With DD-PBE0 on r2SCAN geometries, we obtain for a single Nb atom inserted into an amorphous SiN:H network with 20 at.% H (mean over the most stable site of each cell) (remark: not checked against measurements; the glass is a bond-switching model) a (2+/+) thermodynamic transition level above the valence band edge of 2.13 eV and a (+/0) thermodynamic transition level above the valence band edge of 3.11 eV.
With DD-RSH-CAM, we obtain for interstitial Ta in MgZnO2 (Pmc21) (an ordered alloy) (remark: a lower state may be missing; spin-orbit coupling matters here, and is left out; less sure for a partly filled d or f shell; an unsure finite-size correction; the host's gap may be too wide; the guest may have taken a host atom's site; this method missed its lab check) a (5+/3+) thermodynamic transition level above the valence band edge of 3.60 eV and a (5+/3+) thermodynamic transition level below the conduction band edge of 2.13 eV.
With DFT (r2SCAN), we obtain for the carbon-aluminum pair (C_{Si}–Al_{Si}) in beta-Si3N4 (most stable configuration of each charge state) (remark: its two charges lie on unlike sites or axes; not checked against measurements) a (0/-) thermodynamic transition level above the valence band edge of 0.88 eV, a pressure dependence of the (0/-1) level above EV, d(ET − EV)/dP of -37 meV/GPa and a d[EC − ε(0/-1)]/dP of 51 meV/GPa.
With r2SCAN+rVV10 on r2SCAN geometries, we obtain for an excess Zn atom in non-crystalline HfO2 (mean over the most stable site of each cell) (remark: not checked against measurements; a learned potential made the glass; charge or spin leaves the guest in some cells; a charge between them is left out, as it didn't stay on the guest) a (2+/0) thermodynamic transition level above the valence band edge of 3.24 eV.
Calculations on a rhodium-for-aluminum substitution in Al3YN4 (Cm, monoclinic) (ordered-alloy cell, site 2a, N coordination number 4, mean interatomic distance to these N atoms 1.95 Å) with hybrid DFT (HSE06) (remark: less sure for a partly filled d or f shell; the host's gap may be too narrow) yield a (-/2-) thermodynamic transition level above the valence band edge of 3.01 eV and a (-/2-) thermodynamic transition level below the conduction band edge of 0.72 eV.
Calculations on the copper-yttrium pair (Cu_{i}–Y_{Hf}) in monoclinic HfO2 (most stable configuration of each charge state) with DD-r2SCAN (remark: not checked against measurements) yield a (2+/+) thermodynamic transition level above the valence band edge of 1.19 eV, a pressure dependence of the (+2/+1) level above EV, d(ET − EV)/dP of 0 meV/GPa and a d[EC − ε(+2/+1)]/dP of 8 meV/GPa.
Calculations on rhenium on a lattice site in diamond (C) (net magnetization 1 μB (q = 0), 0 μB (q = -1)) with hybrid DFT (HSE06) yield a (0/-) thermodynamic transition level above the valence band edge of 3.23 eV and a (0/-) thermodynamic transition level below the conduction band edge of 2.07 eV.
Calculations on an iridium-for-lead substitution in macedonite (TiPbO3) with hybrid DFT (HSE06) (remark: spin-orbit coupling matters here, and is left out; less sure for a partly filled d or f shell; the host's gap is unsure) yield a (2+/+) thermodynamic transition level above the valence band edge of 0.68 eV, a (2+/+) thermodynamic transition level below the conduction band edge of 2.43 eV, a (+/0) thermodynamic transition level above the valence band edge of 1.08 eV, a (+/0) thermodynamic transition level below the conduction band edge of 2.03 eV, a (0/-) thermodynamic transition level above the valence band edge of 1.42 eV and a (0/-) thermodynamic transition level below the conduction band edge of 1.69 eV.
Calculations on Ge on Ga's site next to Mn on Ga's site in wurtzite GaN (P63mc) (net spin 4 μB at charge +1 and 5 μB at charge 0) with hybrid DFT (HSE06) yield a (+/0) thermodynamic transition level above the valence band edge of 1.20 eV and a (+/0) thermodynamic transition level below the conduction band edge of 2.01 eV.
Calculations on interstitial Y in a-Si:H with 10 at.% H (mean over the most stable site of each cell) with PBEsol on r2SCAN geometries (remark: not checked against measurements; a learned potential made the glass; charge or spin leaves the guest in some cells) yield a (+/0) thermodynamic transition level above the valence band edge of 0.72 eV.
With DFT (r2SCAN), we obtain for the vacancy-phosphorus pair (Va_{Si}–P_{Si}) in 4H-SiC (Si_h–Si_k site pair, M(q = -2) = 1 μ_B, M(q = -3) = 0 μ_B) (remark: this method missed its lab check) a (2-/3-) thermodynamic transition level above the valence band edge of 2.38 eV and a (2-/3-) thermodynamic transition level below the conduction band edge of 0.22 eV.
With HISS, we obtain for Zn on Ga's site next to a vacancy of As in zinc-blende GaAs (F-43m) (net spin 0 μB at charge +2 and 1 μB at charge +1) (remark: one charge is never the lowest (negative U); this method missed its lab check) a (2+/+) thermodynamic transition level above the valence band edge of 0.71 eV and a (2+/+) thermodynamic transition level below the conduction band edge of 1.01 eV.
With r2SCAN with HSE06 band edges, we obtain for an interstitial ruthenium atom in ordered In0.25Al0.75P (P-43m, cubic) (alloy with ordered site occupancies) (remark: a lower state may be missing; less sure for a partly filled d or f shell; the host's gap may be too narrow) a (2+/+) thermodynamic transition level above the valence band edge of 0.81 eV, a (2+/+) thermodynamic transition level below the conduction band edge of 1.59 eV, a (+/0) thermodynamic transition level above the valence band edge of 1.28 eV and a (+/0) thermodynamic transition level below the conduction band edge of 1.12 eV.
With G0W0@r2SCAN + r2SCAN relaxation energies, we obtain for a selenium-for-oxygen substitution in ordered Hf0.5Zr0.5O2 (P-1, triclinic) (ordered alloy, 2i site coordinated by 1 Hf, 2 Zr and 1 O, mean distance 2.20 Å) (remark: an unsure finite-size correction; the host's gap may be too narrow; not converged with the cell's size; not checked against measurements) a (6+/4+) thermodynamic transition level above the valence band edge of 0.77 eV and a (4+/2+) thermodynamic transition level above the valence band edge of 1.58 eV.
With HISS, we obtain for a copper-for-silicon substitution in sinoite (Si2N2O) (net magnetization 2 μB (q = -1), 1 μB (q = -2)) (remark: this method missed its lab check) a (-/2-) thermodynamic transition level above the valence band edge of 2.82 eV and a (-/2-) thermodynamic transition level below the conduction band edge of 4.61 eV.
Calculations on a vacant zirconium site in zircon (ZrSiO4) (net magnetization 1 μB (q = -1), 0 μB (q = -2)) with HISS (remark: one charge is never the lowest (negative U); this method missed its lab check) yield a (-/2-) thermodynamic transition level above the valence band edge of 2.14 eV and a (-/2-) thermodynamic transition level below the conduction band edge of 5.27 eV.
With HISS, we obtain for a vacant phosphorus site in cubic GaP (net magnetization 1 μB (q = +2), 0 μB (q = +1)) (remark: one charge is never the lowest (negative U); this method missed its lab check) a (2+/+) thermodynamic transition level above the valence band edge of 0.40 eV and a (2+/+) thermodynamic transition level below the conduction band edge of 2.14 eV.
Calculations on a silver-for-silicon substitution in α-quartz SiO2 (P3221, trigonal) (spin magnetic moments of 1 and 0 μB in charge states -2 and -3, respectively, metastable in charge state -3) with DFT (r2SCAN) (remark: an unsure charge correction; this method missed its lab check) yield a (2-/3-) thermodynamic transition level above the valence band edge of 5.52 eV and a (2-/3-) thermodynamic transition level below the conduction band edge of 1.09 eV.
Calculations on Re on Al's site in Al4Sb3As (P-43m) (an ordered alloy) with G0W0@r2SCAN + r2SCAN+rVV10 relaxation energies (remark: spin-orbit coupling matters here, and is left out; less sure for a partly filled d or f shell; not converged with the cell's size; not checked against measurements) yield a (+/0) thermodynamic transition level above the valence band edge of 0.53 eV.
Calculations on a scandium-for-magnesium substitution in ordered Mg0.5Zn0.5Se (P-4m2, tetragonal) (alloy with ordered site occupancies) with DD-RSH-CAM (remark: less sure for a partly filled d or f shell; this method missed its lab check) yield a (+/0) thermodynamic transition level above the valence band edge of 3.29 eV and a (+/0) thermodynamic transition level below the conduction band edge of 0.46 eV.
With hybrid DFT (HSE06), we obtain for Ir on Ti's site in Pb2ZrTiO6 (R3m) (remark: spin-orbit coupling matters here, and is left out; less sure for a partly filled d or f shell; the host's gap is unsure) a (-/5-) thermodynamic transition level above the valence band edge of 3.14 eV and a (-/5-) thermodynamic transition level below the conduction band edge of 0.78 eV.
Calculations on an interstitial silicon atom in ordered GeSe0.25S0.75 (P-1, triclinic) (alloy with ordered site occupancies) with hybrid DFT (HSE06) (remark: a charge may not be stable; a lower state may be missing; this method missed its lab check) yield a (4+/2+) thermodynamic transition level above the valence band edge of 0.18 eV and a (4+/2+) thermodynamic transition level below the conduction band edge of 1.46 eV.
With hybrid DFT (HSE06), we obtain for the vacancy-carbon pair (Va_{Al}–C_{N}) in wurtzite AlN (P63mc, hexagonal) (spin magnetic moments of 0 and 1 μB in charge states 0 and -1, respectively, metastable in charge state 0) (remark: one charge is never the lowest (negative U); the same atoms are lower as another defect; a lower electronic state was found) a (0/-) thermodynamic transition level above the valence band edge of 0.59 eV and a (0/-) thermodynamic transition level below the conduction band edge of 5.00 eV.
Calculations on B on Be's site in wurtzite BeO (P63mc) (net spin 1 μB at charge -2 and 0 μB at charge -3, in a metastable form at charge -3) with DFT (r2SCAN) (remark: it has rearranged away from the named sites; one charge is never the lowest (negative U); this method missed its lab check) yield a (2-/3-) thermodynamic transition level above the valence band edge of 7.59 eV and a (2-/3-) thermodynamic transition level below the conduction band edge of 0.97 eV.
Calculations on an iridium-for-magnesium substitution in ordered Mg0.75Cd0.25Te (P-43m, cubic) (alloy with ordered site occupancies) with hybrid DFT (HSE06) (remark: spin-orbit coupling matters here, and is left out; less sure for a partly filled d or f shell; the host's gap may be too narrow) yield a (+/0) thermodynamic transition level above the valence band edge of 0.72 eV, a (+/0) thermodynamic transition level below the conduction band edge of 2.03 eV, a (0/-) thermodynamic transition level above the valence band edge of 2.02 eV and a (0/-) thermodynamic transition level below the conduction band edge of 0.73 eV.
With DFT (r2SCAN), we obtain for a sulfur-for-oxygen substitution in alpha-quartz GeO2 (P3121, trigonal) (spin magnetic moments of 0 and 1 μB in charge states +2 and +1, respectively, metastable in charge state +1) (remark: it has rearranged away from the named sites; the same atoms are lower as another defect; this method missed its lab check) a (2+/+) thermodynamic transition level above the valence band edge of 2.09 eV and a (2+/+) thermodynamic transition level below the conduction band edge of 2.13 eV.
With DD-RSH-CAM, we obtain for a nitrogen-for-sulfur substitution in ordered ZnSe0.25S0.75 (P-43m, cubic) (alloy with ordered site occupancies) (remark: not converged with the cell's size; a charge may not be stable; this method missed its lab check) a (+/0) thermodynamic transition level above the valence band edge of 0.26 eV and a (+/0) thermodynamic transition level below the conduction band edge of 3.45 eV.
With hybrid DFT (HSE06), we obtain for Ca on Al's site next to a vacancy of O in alpha-Al2O3 (R-3c) (in its lowest form at each charge) (remark: not checked against measurements) a (0/-) thermodynamic transition level above the valence band edge of 4.95 eV, a pressure dependence of the (0/-1) level above EV, d(ET − EV)/dP of 5 meV/GPa and a d[EC − ε(0/-1)]/dP of 47 meV/GPa.
Calculations on Mn_i (intralayer) in free-standing monolayer 2H-MoSe2 with r2SCAN+rVV10+SOC (remark: the same atoms are lower as another defect; such values missed their lab check) yield a (+/0) thermodynamic transition level above the valence band edge of 0.38 eV, a (+/0) thermodynamic transition level below the conduction band edge of 1.08 eV, an ε(+1/0) vs. vacuum of -5.10 eV, a (0/-) thermodynamic transition level above the valence band edge of 1.51 eV, a (0/-) thermodynamic transition level below the conduction band edge of -0.05 eV and an ε(0/-1) vs. vacuum of -3.97 eV.
With DD-RSH-CAM, we obtain for a beryllium-for-tungsten substitution in WO3 (P21/c, monoclinic) (remark: the carriers may be the host's own; a charge may not be stable) a (2+/+) thermodynamic transition level above the valence band edge of 0.80 eV and a (2+/+) thermodynamic transition level below the conduction band edge of 3.06 eV.
Calculations on Mn on Sr's site in Aurivillius-phase SrBi2Ta2O9 (Cmc21) with hybrid DFT (HSE06) (remark: less sure for a partly filled d or f shell; an unsure finite-size correction; the carriers may be the host's own; a charge may not be stable; the host's gap is unsure; this method missed its lab check) yield a (5+/3+) thermodynamic transition level above the valence band edge of 0.30 eV and a (5+/3+) thermodynamic transition level below the conduction band edge of 3.45 eV.
With DD-r2SCAN, we obtain for Ge on Y's site next to Si on Y's site in cubic Y2O3 (Ia-3) (in its lowest form at each charge) (remark: its two charges lie on unlike sites or axes; not checked against measurements) a (2+/0) thermodynamic transition level above the valence band edge of 4.17 eV, a pressure dependence of the (+2/0) level above EV, d(ET − EV)/dP of 45 meV/GPa and a d[EC − ε(+2/0)]/dP of -16 meV/GPa.